{"compound": "SiOCH, modeled as methylated amorphous SiO2 with 2.8 Si-CH3 and 1.4 OH per nm²", "system": "reaction O-H* + Ru(acac)3 → O-Ru(acac)2* + Hacac (Ru(acac)3 = tris(acetylacetonato)ruthenium) at a full inhibitor layer of bis(dimethylamino)dimethylsilane (bound by SiMe2(NMe2)2 + H* → SiC4H12N* + C2H7N; 0.7 per nm²), 1.45 nm² cell, gas at 10 Pa", "method": "transition-state theory on HSE06-D3(BJ)//r²SCAN+rVV10", "remark": "not checked against measurements; crowded by its periodic images; one patch of a glass that a learned potential made; the slab may have a lower form; with estimated vibrations", "log10 of the net rate per site in s⁻¹ at 150 °C, ignoring competing reactions": -23.9, "log10 of the net rate per site in s⁻¹ at 250 °C, ignoring competing reactions": -20.3, "log10 of the net rate per site in s⁻¹ at 350 °C, ignoring competing reactions": -17.8}